Computed values

| Compound | Symmetry | Method | Wavelength (dip in reflectance) [nm] | Reflectance (dip in reflectance) [%] |
|---|---|---|---|---|
| Ir₃ScB | Pm3̄m | r²SCAN | 660 | 40 |